Calculated properties

* PbGe [P63mc, no. 186]: PW91 density of states within about 0.2 eV of the Fermi energy 0.180 states/eV per atom, mean Fermi velocity ⟨vF⟩ 3.961 10⁵ m/s, relative total energy (I-4m2 phase taken as zero) -2.81 meV per atom
* Au2ClBr [Amm2]: GGA-PBEsol density of states within about 0.2 eV of the Fermi energy 0.200 states/eV per atom, mean Fermi velocity ⟨vF⟩ 3.686 10⁵ m/s
* Zr2VCN2 [P-3m1]: vdW-DF (remark: doubtful) density of states within about 0.2 eV of the Fermi energy 0.469 states/eV per atom
* TiMoPt2Ni2 [C2/m, no. 12]: GGA-PBEsol density of states within about 0.2 eV of the Fermi energy 0.791 states/eV per atom
* IrCo2Ni [P4/mmm, no. 123], under 8 GPa: WC density of states within about 0.2 eV of the Fermi energy 1.509 states/eV per atom, mean Fermi velocity ⟨vF⟩ 2.637 10⁵ m/s, DOS spin polarization near EF -30.91 %, largest local magnetic moment (spin contribution) 1.441 Bohr magnetons
* L11 NiCu: GGA-PBEsol (remark: doubtful) density of states within about 0.2 eV of the Fermi energy 0.845 states/eV per atom
* rock-salt HfN [Fm-3m]: r2SCAN+SOC density of states within about 0.2 eV of the Fermi energy 0.298 states/eV per atom, mean Fermi velocity ⟨vF⟩ 10.89 10⁵ m/s
* scandium monotelluride [Fm-3m, no. 225]: GGA-PBEsol density of states within about 0.2 eV of the Fermi energy 0.716 states/eV per atom, mean Fermi velocity ⟨vF⟩ 5.805 10⁵ m/s, Voigt–Reuss–Hill shear modulus 31.65 GPa, polycrystalline Young's modulus (Hill) 82.75 GPa, C11 180.3 GPa, C12 17.26 GPa
* Sr2ZrMnO6 [P4/mmm]: GGA-PBE (remark: not the ground state; doubtful) density of states within about 0.2 eV of the Fermi energy 0.171 states/eV per atom, DOS spin polarization near EF 65.24 %
* Ti [Im-3m]: GGA-PBEsol density of states within about 0.2 eV of the Fermi energy 2.164 states/eV per atom, mean Fermi velocity ⟨vF⟩ 3.103 10⁵ m/s
* CoNi2Si6 [P-3m1]: LDA density of states within about 0.2 eV of the Fermi energy 0.200 states/eV per atom
* HfAuGa [P-6m2, no. 187]: GGA-PBEsol density of states within about 0.2 eV of the Fermi energy 0.503 states/eV per atom
* cadmium germanium diphosphide [R3m, no. 160], ε_biax = +3% in the (0001) plane, all other strains zero: GGA-PBEsol density of states within about 0.2 eV of the Fermi energy 0.251 states/eV per atom, strain-induced change in total energy 17.57 meV per atom, average in-plane stress (tensile positive) 3.988 GPa
* FeCo2Ni [P4/mmm, no. 123], under uniaxial strain of +2% in the [100] direction: LDA (remark: doubtful) density of states within about 0.2 eV of the Fermi energy 1.078 states/eV per atom
* RuNiCuAl3 [Amm2, no. 38]: AM05 density of states within about 0.2 eV of the Fermi energy 0.408 states/eV per atom
* WTiO4 [Cmmm, no. 65]: LAK density of states within about 0.2 eV of the Fermi energy 0.608 states/eV per atom
* BiInO2Te [I4mm, no. 107], using the BiInO2Se cell parameters: r²SCAN density of states within about 0.2 eV of the Fermi energy 0.161 states/eV per atom
* PtPd3SiGe3 [Pm, no. 6], (001) plane strained biaxially by +2%: LDA density of states within about 0.2 eV of the Fermi energy 0.267 states/eV per atom
* dibismuth tetroxide [P42/mnm, no. 136], uniaxial [001] strain of +3.6%, laterally clamped: r²SCAN density of states within about 0.2 eV of the Fermi energy 0.362 states/eV per atom, applied uniaxial stress (σ > 0 for tension) 8.818 GPa
* Cd3CTe [Pmmm, no. 47], under 2 GPa: revTPSS density of states within about 0.2 eV of the Fermi energy 0.226 states/eV per atom
* Lu2AlAs3 [P-6m2]: GGA-PBE density of states within about 0.2 eV of the Fermi energy 0.179 states/eV per atom
* CdPt3 [Pm-3m, no. 221]: GGA-PBEsol density of states within about 0.2 eV of the Fermi energy 0.904 states/eV per atom, mean Fermi velocity ⟨vF⟩ 4.375 10⁵ m/s
* WNbCN [I-4m2, no. 119], using the WCrCN cell parameters: AM05 density of states within about 0.2 eV of the Fermi energy 0.430 states/eV per atom
* KAlTe2 [Amm2, no. 38]: r2SCAN+rVV10 density of states within about 0.2 eV of the Fermi energy 0.413 states/eV per atom, mean Fermi velocity ⟨vF⟩ 6.031 10⁵ m/s
* PtAu [P-6m2, no. 187], (0001) plane strained biaxially by +1.5%: GGA-PBEsol (remark: doubtful) density of states within about 0.2 eV of the Fermi energy 0.562 states/eV per atom, strain-induced change in total energy 7.651 meV per atom
* cubic PbVO3: optB88-vdW density of states within about 0.2 eV of the Fermi energy 0.394 states/eV per atom, DOS spin polarization near EF 19.35 %, largest local magnetic moment (spin contribution) 0.349 Bohr magnetons
* ZrAgZnC2 [I-4m2], -2.4% biaxial strain in the (001) plane, other dimensions held: r²SCAN density of states within about 0.2 eV of the Fermi energy 0.404 states/eV per atom, strain-induced change in total energy 17.32 meV per atom, average in-plane stress (tensile positive) -6.465 GPa
* Hf2MoNb2N5 [I4mm, no. 107], using the Hf2ZrNb2N5 cell parameters: WC density of states within about 0.2 eV of the Fermi energy 0.431 states/eV per atom
* rutile vanadium(IV) oxide [P42/mnm, no. 136]: GGA-PBE density of states within about 0.2 eV of the Fermi energy 0.513 states/eV per atom, DOS spin polarization near EF 96.63 %, largest local magnetic moment (spin contribution) 1.051 Bohr magnetons
* TaMoS4 [P-6m2, no. 187], (0001) plane strained biaxially by +1.2%: PBE+D3(BJ) density of states within about 0.2 eV of the Fermi energy 0.394 states/eV per atom, strain-induced change in total energy 3.721 meV per atom, average in-plane stress (tensile positive) 2.996 GPa
* TaMoAs2Cl2 [P-6m2, no. 187], using the TaMoP2Cl2 cell parameters: r2SCAN+rVV10 density of states within about 0.2 eV of the Fermi energy 0.587 states/eV per atom
* Mg6ZnSn [P4/mmm, no. 123], using the Mg6HgSn cell parameters: GGA-PBEsol density of states within about 0.2 eV of the Fermi energy 0.432 states/eV per atom